KY2CuSe4 (space group Cmcm) by HSE06 hybrid DFT → calculated minimum direct band gap 1.98 eV, theoretical density 4.80 g/cc, formation energy with respect to competing phases -8 meV atom⁻¹